DFT results

At the PBEsol level, cluster of 6 Ru atoms on Ag(111) (most stable configuration found, no reaction with the surface) (remark: the same calculation in r2SCAN+rVV10 missed its lab check; the program warned about an electronic state) shows an average adatom–adatom binding energy per atom of the cluster, isolated-adatom reference (positive = attractive) of 2.45 eV, an energy required to detach a single atom from the cluster onto the bare surface as an isolated adatom of 3.41 eV, an E/atom above the bulk metal of 2.27 eV, a cohesive energy per atom of the adsorbed cluster, including its bonding to the surface, vs. free atoms (positive = bound) of 5.50 eV, a fragmentation energy, N → 4 + 2 atoms, both fragments adsorbed of 3.67 eV and a fragmentation energy, N → 3 + 3 atoms, both fragments adsorbed of 4.24 eV. According to rev-vdW-DF2, a 4-atom Pd cluster adsorbed on Si(111) whose top Si atoms each carry one CH3 (most stable configuration found, no reaction with the surface) (remark: the same calculation in r2SCAN+rVV10 missed its lab check; may include a change of the surface itself; an atom lies within the surface; includes the cost of raising sunken adatoms to the surface; a much lower form may have been missed; rests on an intact structure that is metastable against reacting with the surface) has an average adatom–adatom binding energy per atom of the cluster, isolated-adatom reference (positive = attractive) of -1.13 eV and an energy required to detach a single atom from the cluster onto the bare surface as an isolated adatom of -0.48 eV. According to PBEsol, Ti_6 cluster on the bare (0001) surface of θ-TaN with Ta as the outermost layer (most stable configuration found, no reaction with the surface) (remark: the same calculation in r2SCAN+rVV10 missed its lab check; a larger cell may hold a lower, longer shape) has an average adatom–adatom binding energy per atom of the cluster, isolated-adatom reference (positive = attractive) of 0.17 eV, an energy required to detach a single atom from the cluster onto the bare surface as an isolated adatom of -0.03 eV, an E/atom above the bulk metal of -0.02 eV, a cohesive energy per atom of the adsorbed cluster, including its bonding to the surface, vs. free atoms (positive = bound) of 5.85 eV, a fragmentation energy, N → 4 + 2 atoms, both fragments adsorbed of 0.18 eV and a fragmentation energy, N → 3 + 3 atoms, both fragments adsorbed of -0.25 eV. According to PBEsol, Nb_5 on clean TiN(100) (most stable configuration found, no reaction with the surface) (remark: the same calculation in r2SCAN+rVV10 missed its lab check) has an average adatom–adatom binding energy per atom of the cluster, isolated-adatom reference (positive = attractive) of 2.14 eV, an energy required to detach a single atom from the cluster onto the bare surface as an isolated adatom of 1.74 eV, an E/atom above the bulk metal of 1.59 eV and a fragmentation energy, N → 3 + 2 atoms, both fragments adsorbed of 2.73 eV. According to RPBE, cluster of 3 Au atoms on W(110) (most stable configuration found, no reaction with the surface) (remark: the same calculation in r2SCAN+rVV10 missed its lab check) has an average adatom–adatom binding energy per atom of the cluster, isolated-adatom reference (positive = attractive) of -0.06 eV, an energy required to detach a single atom from the cluster onto the bare surface as an isolated adatom of -0.16 eV, an E/atom above the bulk metal of -0.66 eV and a cohesive energy per atom of the adsorbed cluster, including its bonding to the surface, vs. free atoms (positive = bound) of 3.12 eV. At the r2SCAN+rVV10 level, a 4-atom Cu cluster on bare β-Si3N4(0001) (most stable configuration found, no reaction with the surface) (remark: this method missed its lab check; the surface is metastable, as it has a lower form) shows an average adatom–adatom binding energy per atom of the cluster, isolated-adatom reference (positive = attractive) of 0.18 eV, an energy required to detach a single atom from the cluster onto the bare surface as an isolated adatom of 0.44 eV, an E/atom above the bulk metal of 0.28 eV, a cohesive energy per atom of the adsorbed cluster, including its bonding to the surface, vs. free atoms (positive = bound) of 3.85 eV and a fragmentation energy, N → 2 + 2 atoms, both fragments adsorbed of 0.56 eV. According to PBEsol, a 4-atom Pt cluster on Mo(110) (lowest form found, unreacted with the surface) (remark: the same calculation in r2SCAN+rVV10 missed its lab check) has an average adatom–adatom binding energy per atom of the cluster, isolated-adatom reference (positive = attractive) of 0.18 eV, an energy required to detach a single atom from the cluster onto the bare surface as an isolated adatom of 0.32 eV, an E/atom above the bulk metal of -0.66 eV and a fragmentation energy, N → 2 + 2 atoms, both fragments adsorbed of 0.48 eV. According to r2SCAN+rVV10, cluster of 3 Pd atoms on Cu(111) (most stable configuration found, no reaction with the surface) (remark: this method missed its lab check) has an average adatom–adatom binding energy per atom of the cluster, isolated-adatom reference (positive = attractive) of 0.30 eV, an energy required to detach a single atom from the cluster onto the bare surface as an isolated adatom of 0.55 eV and a cohesive energy per atom of the adsorbed cluster, including its bonding to the surface, vs. free atoms (positive = bound) of 3.85 eV. According to r2SCAN+rVV10, W_5 on clean TaC(100) (most stable configuration found, no reaction with the surface) (remark: this method missed its lab check; the program warned about an electronic state) has an average adatom–adatom binding energy per atom of the cluster, isolated-adatom reference (positive = attractive) of 2.13 eV, an energy required to detach a single atom from the cluster onto the bare surface as an isolated adatom of 2.39 eV, an E/atom above the bulk metal of 1.94 eV, a cohesive energy per atom of the adsorbed cluster, including its bonding to the surface, vs. free atoms (positive = bound) of 6.41 eV and a fragmentation energy, N → 3 + 2 atoms, both fragments adsorbed of 3.71 eV. According to r2SCAN+rVV10, a 3-atom In cluster on a free monolayer of MoS2, with one top S in 16 missing (lowest form found, unreacted with the surface) (remark: this method missed its lab check; each separated part has a vacancy of its own; a much lower form may have been missed; the flat form isn't level) has an average adatom–adatom binding energy per atom of the cluster, isolated-adatom reference (positive = attractive) of -0.26 eV and an energy required to detach a single atom from the cluster onto the bare surface as an isolated adatom of -0.44 eV. At the rev-vdW-DF2 level, a 5-atom In cluster on monolayer h-BN (lowest form found, unreacted with the surface) (remark: the same calculation in r2SCAN+rVV10 missed its lab check) shows an average adatom–adatom binding energy per atom of the cluster, isolated-adatom reference (positive = attractive) of 1.17 eV, an energy required to detach a single atom from the cluster onto the bare surface as an isolated adatom of 1.52 eV, a cohesive energy per atom of the adsorbed cluster, including its bonding to the surface, vs. free atoms (positive = bound) of 1.46 eV and a fragmentation energy, N → 3 + 2 atoms, both fragments adsorbed of 2.08 eV. At the RPBE level, a 2-atom Ni cluster on Ru(0001), with a full layer of H in fcc hollows (lowest form found, including any reaction with the surface) (remark: the same calculation in r2SCAN+rVV10 missed its lab check; it reacts with the surface, and a lower structure may well be missing) shows an average adatom–adatom binding energy per atom of the cluster, isolated-adatom reference (positive = attractive) of 0.60 eV, an E/atom above the bulk metal of 0.71 eV and a cohesive energy per atom of the adsorbed cluster, including its bonding to the surface, vs. free atoms (positive = bound) of 3.43 eV. At the r2SCAN+rVV10 level, cluster of 4 Rh atoms on Ir(111) (most stable configuration found, no reaction with the surface) (remark: this method missed its lab check; a larger cell may hold a lower, longer shape) shows an average adatom–adatom binding energy per atom of the cluster, isolated-adatom reference (positive = attractive) of 0.53 eV, an energy required to detach a single atom from the cluster onto the bare surface as an isolated adatom of 0.66 eV, an E/atom above the bulk metal of 0.77 eV, a cohesive energy per atom of the adsorbed cluster, including its bonding to the surface, vs. free atoms (positive = bound) of 5.02 eV and a fragmentation energy, N → 2 + 2 atoms, both fragments adsorbed of 1.05 eV. According to PBEsol, a 3-atom Rh cluster on bare C54-TiSi2(001) (most stable structure found, including reactions with the surface) (remark: the same calculation in r2SCAN+rVV10 missed its lab check; may include a change of the surface itself; it reacts with the surface, and a lower structure may well be missing; the thin slab distorts; the surface is metastable, as it has a lower form) has an average adatom–adatom binding energy per atom of the cluster, isolated-adatom reference (positive = attractive) of -0.39 eV. At the rev-vdW-DF2 level, Ir6 cluster adsorbed on the clean (-111) surface of monoclinic HfO2 (most stable configuration found, no reaction with the surface) (remark: the same calculation in r2SCAN+rVV10 missed its lab check; rests on an intact structure that is metastable against reacting with the surface) shows an average adatom–adatom binding energy per atom of the cluster, isolated-adatom reference (positive = attractive) of 2.28 eV, an energy required to detach a single atom from the cluster onto the bare surface as an isolated adatom of 2.64 eV, an E/atom above the bulk metal of 2.36 eV, a cohesive energy per atom of the adsorbed cluster, including its bonding to the surface, vs. free atoms (positive = bound) of 5.35 eV, a fragmentation energy, N → 4 + 2 atoms, both fragments adsorbed of 2.90 eV and a fragmentation energy, N → 3 + 3 atoms, both fragments adsorbed of 2.64 eV. According to RPBE, a 5-atom Sb cluster on the bare (001) surface of tetragonal, β-Mo2N-type W2N (most stable configuration found, no reaction with the surface) (remark: the same calculation in r2SCAN+rVV10 missed its lab check; the surface is metastable, as it has a lower form) has an average adatom–adatom binding energy per atom of the cluster, isolated-adatom reference (positive = attractive) of -0.58 eV, an energy required to detach a single atom from the cluster onto the bare surface as an isolated adatom of -0.40 eV, a cohesive energy per atom of the adsorbed cluster, including its bonding to the surface, vs. free atoms (positive = bound) of 3.61 eV and a fragmentation energy, N → 3 + 2 atoms, both fragments adsorbed of 1.44 eV.